| Formula | Space group | System | Functional | Remark | Electron capture barrier from Marcus theory (initial charge state 0) [eV] |
|---|---|---|---|---|---|
| β-gallia | C2/m, monoclinic | substitutional Mg on the Ga site (Mg_Ga), Ga site type: 6 × O at mean 2.00 Å, spin polarization 1 μB at q = 0 and 0 μB at q = -1 | HSE06 | the carrier changes its orbital on the way; this level is far from its measurements; from an extrapolated curve; such barriers missed their lab check, and real ones can be far lower | 1.00 |